Simulation summary

Task: estimate the r2SCAN result for La3ZnAlS7 (P6_3).
Answer: longitudinal piezoelectric e constant maximised over direction 1.22 C/m2, maximum d33 over all directions 41.3 pC/N, largest shear piezoelectric strain coefficient 44.1 pC/N, abs(dh) 11.3 pC/N, largest longitudinal open-circuit electric field per unit uniaxial stress 204 mV m/N and maximum k_t² 13.8 %

Q: What does r2SCAN+U and HSE06 give for MgFe3Cr8O16 (P-4m2)?
A: The longitudinal piezoelectric e constant maximised over direction is 0.09 C/m2, the maximum d33 over all directions is 0.5 pC/N, the largest shear piezoelectric strain coefficient is 1.4 pC/N, the abs(dh) is 0.0 pC/N, the largest longitudinal open-circuit electric field per unit uniaxial stress is 4.3 mV m/N and the maximum k_t² is 0.0 %.